Computed values

With r2SCAN, we obtain for Au4Al3 (I4/mmm) a formation energy of -0.36 eV atom⁻¹. Calculations on Na<sub>3</sub>EuI<sub>6</sub> (No. 5) with r2SCAN+rVV10 yield a formation energy of -1.42 eV atom⁻¹. With r2SCAN, we obtain for Sc6NiCu (I4/mmm) a formation energy of -0.14 eV atom⁻¹. With r2SCAN, we obtain for La<sub>3</sub>Sc<sub>7</sub>Ir<sub>4</sub> (No. 12) a formation energy of -0.63 eV atom⁻¹. Calculations on BaZn<sub>2</sub>Ga<sub>3</sub> (No. 191) with r2SCAN yield a formation energy of -0.29 eV atom⁻¹. With r2SCAN, we obtain for WRu<sub>5</sub> (No. 38) a formation energy of 0.00 eV atom⁻¹. Calculations on Y<sub>2</sub>Mn<sub>17</sub>C<sub>2</sub> (No. 1) with r2SCAN yield a formation energy of -0.07 eV atom⁻¹. With r2SCAN, we obtain for Ta<sub>3</sub>Pd<sub>7</sub>Au<sub>2</sub> (No. 139) a formation energy of -0.39 eV atom⁻¹. With r2SCAN, we obtain for CdAu<sub>2</sub>O<sub>4</sub> (No. 88) a formation energy of -0.59 eV atom⁻¹. Calculations on monoclinic SmCs3P2S8 (P2_1/c, no. 14) with r2SCAN+rVV10 yield a formation energy of -1.31 eV atom⁻¹. Calculations on LaNi4Cu (Cmmm) with r2SCAN yield a formation energy of -0.21 eV atom⁻¹. When LaNi4Cu (P6/mmm) is measured, the formation enthalpy is -143.1 kJ/mol (298 K). Calculations on orthorhombic ZnPd3B (Cmmm, no. 65) with r2SCAN yield a formation energy of -0.34 eV atom⁻¹. Calculations on Y<sub>7</sub>Pt<sub>5</sub>In<sub>6</sub>Ge<sub>3</sub> (No. 174) with r2SCAN yield a formation energy of -1.04 eV atom⁻¹. With r2SCAN+rVV10, we obtain for C<sub>16</sub>H<sub>24</sub>N<sub>6</sub>O<sub>8</sub> (No. 2) a formation energy of -0.42 eV atom⁻¹. Calculations on CoNiP (No. 129) with r2SCAN yield a formation energy of -0.43 eV atom⁻¹. Calculations on CuTa<sub>2</sub>F<sub>12</sub> (No. 2) with r2SCAN+U+rVV10 yield a formation energy of -3.17 eV atom⁻¹. With r2SCAN+rVV10, we obtain for C<sub>10</sub>H<sub>8</sub>Br<sub>4</sub>Cu<sub>2</sub>S<sub>8</sub> (No. 14) a formation energy of 0.00 eV atom⁻¹. Calculations on U2H2Br3Cl (P3m1) with r2SCAN+rVV10 yield a formation energy of -1.45 eV atom⁻¹. With r2SCAN, we obtain for TaNbBeB (No. 38) a formation energy of -0.60 eV atom⁻¹. With r2SCAN, we obtain for KCN<sub>7</sub> (No. 14) a formation energy of 0.21 eV atom⁻¹. Calculations on Rb2FeGaSe4 (Fddd) with r2SCAN+rVV10 yield a formation energy of -0.97 eV atom⁻¹. With r2SCAN, we obtain for NbCoIr2 (Cmcm) a formation energy of -0.48 eV atom⁻¹. Calculations on V<sub>4</sub>FePt<sub>5</sub> (No. 123) with r2SCAN yield a formation energy of -0.57 eV atom⁻¹. With r2SCAN, we obtain for Ba<sub>4</sub>Sr<sub>3</sub>Mg (No. 123) a formation energy of -0.02 eV atom⁻¹.